When tetragonal TaRh₂Ga (P4/mmm, No. 123) is calculated with r²SCAN+SOC, the density of states N(E) averaged over approximately EF ± 0.2 eV is 0.451 states/eV per atom and the Fermi-surface average of vF is 6.328 10⁵ m/s.

We ran vdW-DF2 on a (001)-oriented orthorhombic Cu₃ZnAl₂ surface (Imma, No. 74) (18.8-Å-thick slab) and found that its density of states N(E) averaged over approximately EF ± 0.2 eV is 0.221 states/eV per atom.

We ran HISS on a (10-10)-oriented rhombohedral W₅Mo₃ surface (R32, No. 155) (8.2-Å-thick slab) and found that its density of states N(E) averaged over approximately EF ± 0.2 eV is 0.602 states/eV per atom.

We ran GAM on the (100) surface of Fe3Pt2Ni (C2/m) (12.8 Å film) and found that its density of states N(E) averaged over approximately EF ± 0.2 eV is 0.795 states/eV per atom, its spin polarization ratio near the Fermi energy is -65.71 % and its maximum site-projected spin moment is 3.065 μ_B.

We ran r²SCAN+D3(BJ) on a 2D sheet of monoclinic TiSnSe₂Te₂ (P2/m, No. 10) (N = 2 layers) (remark: doubtful: the k-mesh, or the interpolation on it, may be too coarse) and found that its density of states N(E) averaged over approximately EF ± 0.2 eV is 0.272 states/eV per atom.

We ran GGA-PBEsol on a (110)-oriented tetragonal ScPt₂In surface (P4/mmm, No. 123) (7.3-Å-thick slab) and found that its density of states N(E) averaged over approximately EF ± 0.2 eV is 0.355 states/eV per atom.

When a (100)-oriented tetragonal SrPdAl₃ surface (I4mm, No. 107) (13.0-Å-thick slab) is calculated with GGA-PBEsol (remark: doubtful), the density of states N(E) averaged over approximately EF ± 0.2 eV is 0.524 states/eV per atom.

When tetragonal Ta₈Au (I4/mmm, No. 139) is calculated with GGA-PBEsol, the density of states N(E) averaged over approximately EF ± 0.2 eV is 0.755 states/eV per atom.

When AgCu9 (C2/m) is calculated with vdW-DF3-opt2, the density of states N(E) averaged over approximately EF ± 0.2 eV is 0.297 states/eV per atom.

We ran r²SCAN on tetragonal YbNi₂P₂ (I4/mmm, No. 139) (remark: doubtful) and found that its density of states N(E) averaged over approximately EF ± 0.2 eV is 0.785 states/eV per atom.

When a (110)-oriented tetragonal CaMgY₂ surface (P4/mmm, No. 123) (5.3-Å-thick slab) is calculated with r²SCAN+SOC, the density of states N(E) averaged over approximately EF ± 0.2 eV is 1.093 states/eV per atom.

When Mn (P63/mmc) is calculated with vdW-DF2, the density of states N(E) averaged over approximately EF ± 0.2 eV is 1.202 states/eV per atom and the Fermi-surface average of vF is 3.039 10⁵ m/s.

When the (010) surface of SrAg2GaSn (Imm2) (6.7 Å film) is calculated with GGA-PBEsol (remark: doubtful), the density of states N(E) averaged over approximately EF ± 0.2 eV is 0.420 states/eV per atom.

When the (010) surface of Sc5Se4S (Immm) (8.0 Å film) is calculated with r²SCAN, the density of states N(E) averaged over approximately EF ± 0.2 eV is 0.578 states/eV per atom.

We ran MS-B86bl on the (110) surface of Zr3Au (P4/mmm) (9.0 Å film) and found that its density of states N(E) averaged over approximately EF ± 0.2 eV is 1.322 states/eV per atom.

We ran rev-vdW-DF2 on a 2D sheet of trigonal PtPdTe₃S (P3m1, No. 156) (thickness 1 layer) (remark: doubtful: the average over energy may be far from the value at the Fermi level itself, and can even change the other way) and found that its density of states N(E) averaged over approximately EF ± 0.2 eV is 0.580 states/eV per atom.

We ran r²SCAN+D3(BJ)-ATM on orthorhombic Ag₂AsS₃ (Imm2, No. 44) (remark: doubtful) and found that its density of states N(E) averaged over approximately EF ± 0.2 eV is 0.362 states/eV per atom.

When a (10-11) slab of MgPd₆Ga₈ (ca. 12 Å thick, in the ordered crystal's own setting, outermost Ga sites occupied by Sn) is calculated with DFT-LDA, the density of states N(E) averaged over approximately EF ± 0.2 eV is 0.350 states/eV per atom.

When a (010)-oriented orthorhombic Sc₃NiCu₂ surface (Cmmm, No. 65) (13.4-Å-thick slab) is calculated with HSE, the density of states N(E) averaged over approximately EF ± 0.2 eV is 0.613 states/eV per atom.

When a (110)-oriented tetragonal Sc₂HfIn surface (P4/mmm, No. 123) (4.6-Å-thick slab) is calculated with mBEEF, the density of states N(E) averaged over approximately EF ± 0.2 eV is 0.993 states/eV per atom.

When the (010) surface of VGaO3 (Cmcm) (18.1 Å film) is calculated with GGA-PBEsol (remark: not the ground state), the density of states N(E) averaged over approximately EF ± 0.2 eV is 0.467 states/eV per atom, the spin polarization ratio near the Fermi energy is 99.88 % and the maximum site-projected spin moment is 1.678 μ_B.

When a (11-20)-oriented trigonal Sc₃Zn₂Ga surface (P-3m1, No. 164) (4.7-Å-thick slab) is calculated with GGA-PBEsol, the density of states N(E) averaged over approximately EF ± 0.2 eV is 1.376 states/eV per atom.

We ran HSE on a (10-10) slab of LaNi₂Ga (roughly 11 angstroms thick, using the ordered phase's crystallographic axes) (remark: doubtful) and found that its density of states N(E) averaged over approximately EF ± 0.2 eV is 0.499 states/eV per atom.

We ran r²SCAN on SrRhZnIn (R3m) and found that its density of states N(E) averaged over approximately EF ± 0.2 eV is 0.657 states/eV per atom and its Fermi-surface average of vF is 3.583 10⁵ m/s.

We ran HSE on tetragonal Ti₅Rh₄Pd (P4/mmm, No. 123) and found that its density of states N(E) averaged over approximately EF ± 0.2 eV is 0.671 states/eV per atom.

We ran rev-vdW-DF2 on the (10-10) surface of LaZrPd2Sb2 (P-3m1) (7.9 Å film) and found that its density of states N(E) averaged over approximately EF ± 0.2 eV is 0.584 states/eV per atom.

When a 2D sheet of monoclinic ThBrCl (P2₁/m, No. 11) (thickness 1 layer) is calculated with rev-vdW-DF2, the density of states N(E) averaged over approximately EF ± 0.2 eV is 0.478 states/eV per atom.

When a (100)-oriented tetragonal UAsTe surface (P4/nmm, No. 129) (10.2-Å-thick slab) is calculated with PBEsol+SOC, the density of states N(E) averaged over approximately EF ± 0.2 eV is 1.974 states/eV per atom, the maximum site-projected spin moment is 1.594 μ_B and the maximum absolute local orbital moment is 2.554 μ_B.

When a (10-10)-oriented hexagonal SrAgIn surface (P-62m, No. 189) (6.7-Å-thick slab) is calculated with r²SCAN+SOC (remark: doubtful), the density of states N(E) averaged over approximately EF ± 0.2 eV is 0.516 states/eV per atom.

We ran HSE03 on a (100)-oriented tetragonal CaRuCuSi₂ surface (I-4m2, No. 119) (9.9-Å-thick slab) and found that its density of states N(E) averaged over approximately EF ± 0.2 eV is 0.414 states/eV per atom.

We ran HSE on a (0001)-oriented rhombohedral Ti₂VMo₂ surface (R-3m, No. 166) (4.5-Å-thick slab) and found that its density of states N(E) averaged over approximately EF ± 0.2 eV is 0.712 states/eV per atom.

We ran r²SCAN on a (010)-oriented triclinic Ti₂TaNb₃ surface (P-1, No. 2) (16.0-Å-thick slab) and found that its density of states N(E) averaged over approximately EF ± 0.2 eV is 1.343 states/eV per atom.